[r2SCAN+rVV10] BaSb2Se4 (P21/c): convex hull distance ΔE_hull = 0.0 meV/atom, cohesive energy of the solid = 3.60 eV per atom, crystal density = 5.59 g/cc, ΔEf with SOC = -0.938 eV per atom